DFT results

[BEEF-vdW] USi (#62), (010) slab, 3.5 Å film (remark: doubtful: it includes the strain energy of another functional's geometry): surface energy = 1.08 J m-2